{"compound": "AlFeCo2", "space_group": "Fm-3m, No. 225", "system": "Ge-for-Fe substitution, 1 of 8 replaced", "method": "MVS", "electronic DOS in a window of about ±0.4 eV centered on the Fermi energy [states/eV per atom]": 0.529, "spin polarisation in the vicinity of the Fermi level [%]": -30.65, "total spin moment per cell [μ_B]": 38.58, "highest spin moment of any atom [μ_B]": 2.995}
{"compound": "Zn4Pd4La3", "space_group": "C2/m, No. 12", "method": "HSE06 hybrid DFT", "electronic DOS in a window of about ±0.4 eV centered on the Fermi energy [states/eV per atom]": 0.449}
{"compound": "face-centered cubic zirconium", "method": "DFT (PBEsol)", "electronic DOS in a window of about ±0.4 eV centered on the Fermi energy [states/eV per atom]": 1.407}
{"compound": "Al2MnFe", "space_group": "P4/mmm, No. 123", "system": "Ru-for-Fe substitution, 1 of 8 replaced", "method": "DFT (PBEsol)", "electronic DOS in a window of about ±0.4 eV centered on the Fermi energy [states/eV per atom]": 0.860, "spin polarisation in the vicinity of the Fermi level [%]": -46.92, "total spin moment per cell [μ_B]": 19.55, "highest spin moment of any atom [μ_B]": 2.274}
{"compound": "AgPd3Ca2As4", "space_group": "P-4m2, No. 115", "system": "neutral Ag self-interstitial, supercell size: 40 atoms", "method": "DFT (PBEsol)", "electronic DOS in a window of about ±0.4 eV centered on the Fermi energy [states/eV per atom]": 0.345}
{"compound": "MoTiC2", "space_group": "R-3m, No. 166", "system": "Nb-for-Mo substitution, 1 of 7 replaced", "method": "r2SCAN meta-GGA", "electronic DOS in a window of about ±0.4 eV centered on the Fermi energy [states/eV per atom]": 0.327}
{"compound": "SnNiCuAg", "space_group": "P2_1/m, No. 11", "system": "neutral vacancy on the Sn sublattice, supercell size: 32 atoms", "method": "r2SCAN meta-GGA", "electronic DOS in a window of about ±0.4 eV centered on the Fermi energy [states/eV per atom]": 0.428}
{"compound": "BaSrMg2Si2", "space_group": "P4mm", "method": "DFT (PBEsol)", "electronic DOS in a window of about ±0.4 eV centered on the Fermi energy [states/eV per atom]": 0.169}
{"compound": "Zn2Fe", "space_group": "I4_1/amd, No. 141", "method": "HSE06 hybrid DFT", "electronic DOS in a window of about ±0.4 eV centered on the Fermi energy [states/eV per atom]": 0.207, "spin polarisation in the vicinity of the Fermi level [%]": 1.13, "highest spin moment of any atom [μ_B]": 3.032}
{"compound": "SnAl5CaBa4", "space_group": "P-6m2, No. 187", "system": "Bi-for-Sn substitution, 1 of 4 replaced", "method": "HSE06 hybrid DFT", "electronic DOS in a window of about ±0.4 eV centered on the Fermi energy [states/eV per atom]": 0.228}
{"compound": "CuAl2Se4", "space_group": "P-42m", "method": "HSE12s", "electronic DOS in a window of about ±0.4 eV centered on the Fermi energy [states/eV per atom]": 0.413}
{"compound": "BiLa14Mg", "space_group": "P4/mmm, No. 123", "system": "neutral vacancy on the La sublattice (site 4 of 5), supercell size: 32 atoms", "method": "DFT (PBEsol)", "electronic DOS in a window of about ±0.4 eV centered on the Fermi energy [states/eV per atom]": 1.423}
{"compound": "CrNbP", "space_group": "P31m, No. 157", "system": "As-for-P substitution (next to 6 Cr and 3 Nb), 1 of 9 replaced", "method": "v2-sregTM", "electronic DOS in a window of about ±0.4 eV centered on the Fermi energy [states/eV per atom]": 0.644, "total spin moment per cell [μ_B]": 0.014, "highest spin moment of any atom [μ_B]": 0.020}
{"compound": "Ag2LaO4", "space_group": "I4_1/a, No. 88", "method": "HSEsol", "electronic DOS in a window of about ±0.4 eV centered on the Fermi energy [states/eV per atom]": 0.313}
{"compound": "Ga4AsBi3", "space_group": "P-43m", "method": "HSE12s", "electronic DOS in a window of about ±0.4 eV centered on the Fermi energy [states/eV per atom]": 0.036}
{"compound": "Mn3Y3S8", "space_group": "R-3m, No. 166", "system": "neutral vacancy on the Mn sublattice (4-fold site), supercell size: 28 atoms", "method": "N12", "remark": "not the ground state", "electronic DOS in a window of about ±0.4 eV centered on the Fermi energy [states/eV per atom]": 0.255, "spin polarisation in the vicinity of the Fermi level [%]": 59.15, "total spin moment per cell [μ_B]": 21, "highest spin moment of any atom [μ_B]": 4.055}